Calculations on Cd2 Ge1 P4 Sn1 (I-4) (biaxially strained by +2.4% in the (100) plane) with HSE06 yield a lowest optical phonon frequency at Γ (imaginary shown as negative) of 65.22 cm⁻¹.
With HSE06, we obtain for Li2 Nb2 S1 Se3 (P3m1) (ε = +3% along [11-20], all other strain components zero) a lowest optical phonon frequency at Γ (imaginary shown as negative) of 44.39 cm⁻¹.
With PBEsol, we obtain for Ga4AsSb3 (Amm2) a V/N of 27 Å³/atom.
With r2SCAN, we obtain for C1 Ga1 W2 (R3m) a lowest optical phonon frequency at Γ (imaginary shown as negative) of 84.16 cm⁻¹.
Calculations on Cu1 Ge1 Sr2 (Amm2) with PET-OMAD-S (machine-learned potential) yield a compression modulus of 37 GPa.
With HSE06, we obtain for CaLaPt4 (C2/m) a calculated E$_{g}$ of 0.0 eV.
Calculations on Al1 N4 Sc3 (Cmmm) with LDA yield a V/N of 10 Å³/atom.
Calculations on K2MgGeSe4 (I-42m) (+3.6% biaxial strain in the (110) plane) with r2SCAN (remark: without LO-TO splitting) yield an ω$_{max}$(Γ) of 292 cm⁻¹.
Calculations on Ag1 F4 La1 (P4/mmm) with r2SCAN yield a V/N of 16 Å³/atom.
Calculations on Mg2Hg3Zn3Se8 (P3m1) with PBEsol yield an enthalpy of formation of -0.6 eV per atom.
Calculations on Au3 Pt1 (Pmm2) with r2SCAN yield a lattice parameter a of 2.839 Å, a lattice parameter b of 4.826 Å, a unit cell dimension c of 4.945 Å, a D$_{calc}$ of 19.26 g/cm3 and an average nearest-neighbor distance of 2.832 Å.
With r2SCAN+D3(BJ)-ATM, we obtain for Ga4 Lu1 Ti2 (I4/mmm) (under uniaxial strain of +3.6% in the [001] direction) a V/N of 17 Å³/atom.
Calculations on In2GaAlP3Sb (Cm) (+1% biaxial strain in the (001) plane) with HSE06 (remark: without LO-TO splitting) yield an ω$_{max}$(Γ) of 381 cm⁻¹.
Calculations on V6WGe (Pm-3) with WC yield a V/N of 13 Å³/atom.
Calculations on In1 Lu1 O1 Se2 (P4/nmm) with MS1 yield an effective mass of electrons of 0.16 m_e.
Calculations on Li2AuCuTe2 (P-6m2) with PBEsol yield an enthalpy of formation of -0.4 eV per atom.
Calculations on normal spinel MgAl$_{2}$O$_{4}$ (biaxially strained by -1.6% in the (111) plane) with GLLB-SC yield a calculated E$_{g}$ of 9.2 eV.
Calculations on InGaAl3P5 (R3m) with r2SCAN yield an effective mass of electrons of 0.36 m_e.
With PBEsol+DMFT, we obtain for Co1 N1 Zn3 (P4/mmm) a largest persistent d-electron local moment in the paramagnet of 0.407 μ_B, an instantaneous d-shell moment (maximum over sites) of 1.450 μ_B and a quasiparticle mass renormalization of 1.591.
Calculations on Cu1 O3 Ta1 (R-3) with PBEsol yield an enthalpy of formation of -2.0 eV per atom.
Calculations on In1 Sc2 Zr1 (Pmmm) with PET-OMat-S (machine-learned potential) yield a lowest optical phonon frequency at Γ (imaginary shown as negative) of 92.39 cm⁻¹.
With CAM-B3LYP, we obtain for Mn1 Se4 Sn1 Tl2 (I-42m) (using the Tl$_{2}$MnSnTe$_{4}$ cell parameters) a magnetization M of 0.0 Bohr magnetons per atom.
Calculations on Ca6 Se1 Te5 (C2/m) with r2SCAN yield a hole effective mass (harmonic mean over directions) of 0.366 m_e.
Calculations on Be1 Cd3 Se4 (P-43m) with PBEsol yield an enthalpy of formation of -0.6 eV per atom.